DFT-HSE06 run on Pt₂₈BiSi₄₁ (platinum bismuth silicide) (P-6, no. 174) finished: electronic DOS in a window of about ±0.4 eV centered on the Fermi energy = 0.227 states/eV per atom
DFT-r2SCAN run on A15 PdV₃, As atom occupying a Pd lattice site, 25% As finished: electronic DOS in a window of about ±0.4 eV centered on the Fermi energy = 0.968 states/eV per atom
DFT-r2SCAN run on Sc5Ni2Bi (I4/mcm), neutral Ni vacancy, 32-atom cell finished: electronic DOS in a window of about ±0.4 eV centered on the Fermi energy = 0.993 states/eV per atom
WC run on cubic BaFeO3 (Pm-3m), Sn substituting for Fe, 1 in 8 finished: electronic DOS in a window of about ±0.4 eV centered on the Fermi energy = 0.220 states/eV per atom, spin polarisation near the Fermi level = 0.59 %, net μ_spin per cell = 26.79 Bohr magnetons, maximum spin magnetic moment on a single atom = 3.343 Bohr magnetons
AM05 run on β-NTa₂, S atom occupying a N lattice site (site 2 of 2), 1 in 9 finished: electronic DOS in a window of about ±0.4 eV centered on the Fermi energy = 0.432 states/eV per atom
DFT (LDA) run on Ti₂VSi₂ (titanium vanadium silicide) (P4/mbm, no. 127), As atom occupying a Si lattice site, 1 in 12 finished: electronic DOS in a window of about ±0.4 eV centered on the Fermi energy = 0.629 states/eV per atom
r2SCAN+rVV10 run on Mg₁₅Co intermetallic (P-6m2, no. 187) (remark: doubtful: the run may have ended in a false, metastable or unconverged electronic or spin state) finished: electronic DOS in a window of about ±0.4 eV centered on the Fermi energy = 0.405 states/eV per atom, spin polarisation near the Fermi level = -19.60 %, maximum spin magnetic moment on a single atom = 1.826 Bohr magnetons
DFT-PBEsol run on Chevrel-phase Mo₆Se₈Y finished: electronic DOS in a window of about ±0.4 eV centered on the Fermi energy = 0.322 states/eV per atom
optB86b-vdW run on Pt2Al3 (P-3m1), As substituting for Pt, 1 in 18 finished: electronic DOS in a window of about ±0.4 eV centered on the Fermi energy = 0.234 states/eV per atom
DFT-PBEsol run on zinc-blende BiGa finished: electronic DOS in a window of about ±0.4 eV centered on the Fermi energy = 0.118 states/eV per atom
DFT-PBEsol run on V₄W₅ intermetallic (I4/mmm, no. 139), Ti atom occupying a vanadium lattice site, 12.5% Ti finished: electronic DOS in a window of about ±0.4 eV centered on the Fermi energy = 0.836 states/eV per atom
DFT-HSE06 run on Ba₅InSi₂ (barium indium silicide) (I4/mcm, no. 140), neutral In vacancy, 32-atom cell finished: electronic DOS in a window of about ±0.4 eV centered on the Fermi energy = 0.556 states/eV per atom